pristine W(110), bis(cyclopentadienyl)dimethylhafnium adsorbed on a full inhibitor layer of trimethoxy(propyl)silane (bound by Si(nPr)(OMe)3 → SiC5H13O2* + CH2O* + ½ H2; 2.0 per nm²), less one molecule per cell,, surface cell area 1.48 nm² by transition-state theory on rev-vdW-DF2//r²SCAN+rVV10 (remark: not checked against measurements; the reference layer relaxed to a lower form; with estimated vibrations) → Arrhenius activation energy of molecular desorption (250 °C) 1.74 eV, log10 of the rate constant of molecular desorption in s⁻¹ (150 °C) 0.2, log10 of the rate constant of molecular desorption in s⁻¹ (250 °C) 4.1, log10 of the rate constant of molecular desorption in s⁻¹ (350 °C) 6.8
a-SiO2 (4.1 OH/nm²), tricarbonyl(trimethylenemethane)ruthenium adsorbed on a full inhibitor layer of pivalic acid (bound by tBuCOOH + OH* → C5H9O2* + H2O; 2.8 per nm²), less one molecule per cell,, surface cell area 1.45 nm² by transition-state theory on rev-vdW-DF2//r²SCAN+rVV10 (remark: not checked against measurements; one patch of a glass that a learned potential made; the slab has a lower form; with estimated vibrations) → Arrhenius activation energy of molecular desorption (250 °C) 0.53 eV, log10 of the rate constant of molecular desorption in s⁻¹ (150 °C) 11.2, log10 of the rate constant of molecular desorption in s⁻¹ (250 °C) 12.5